Calculated properties

amorphous Ga2O3, Ga atom (neighbours O at 1.82, 1.87 and 1.90 Å; nearest metal Ga at 2.99 Å; 2.2 Å from the defect) with the most spin in its sphere at interstitial H (charge 0; as a hydroxyl; nearest metals Ga at 2.2 Å, Ga at 2.6 Å, Ga at 2.7 Å, Ga at 2.7 Å and Ga at 2.7 Å)
functional: r2SCAN
remark: not checked against measurements; a learned potential made the glass; this method's Ga and In couplings were 30 to 70% too small in two measured radicals; the isotropic part lacks core polarization; this form is never the stable one in HSE06
isotropic hyperfine parameter for ⁶⁹Ga: 3252 MHz
principal value of A(⁶⁹Ga) with the smallest magnitude: 3162 MHz
⁶⁹Ga hyperfine coupling A_yy (intermediate-magnitude principal value): 3163 MHz
⁶⁹Ga hyperfine principal value (largest in magnitude): 3431 MHz

amorphous phase of InGaZnO₄ (270 K/ps quench), Ga atom (neighbours O at 1.78, 1.89, 2.00 and 2.02 Å; nearest metal Ga at 2.83 Å; 1.67 Å from the defect) at an O vacancy (charge +1; the missing O was bonded to 1 In and 2 Ga; nearest metals Ga at 1.5 Å, Ga at 1.7 Å, In at 2.4 Å, In at 3.4 Å and In at 3.7 Å)
functional: r2SCAN
remark: not checked against measurements; a learned potential made the glass; this method's Ga and In couplings were 30 to 70% too small in two measured radicals; the isotropic part lacks core polarization; this form is never the stable one in HSE06
isotropic hyperfine parameter for ⁶⁹Ga: 728 MHz
principal value of A(⁶⁹Ga) with the smallest magnitude: 689 MHz
⁶⁹Ga hyperfine coupling A_yy (intermediate-magnitude principal value): 691 MHz
⁶⁹Ga hyperfine principal value (largest in magnitude): 804 MHz